{"formula": "RhAl", "sg": "No. 221", "case": "silicon impurity atoms dissolved, chemical potentials bounded by the elemental phases or spontaneous vacancy formation, competing compounds not considered", "xc": "PBEsol on r²SCAN geometries", "remark": "the same calculation in r2SCAN missed its lab check; this route is in doubt", "equilibrium activation energy of diffusion by Rh vacancies, from its most stable site (Rh-rich) [eV]": 9.45, "equilibrium activation energy of diffusion by Rh vacancies, from its most stable site (Al-rich) [eV]": 3.65}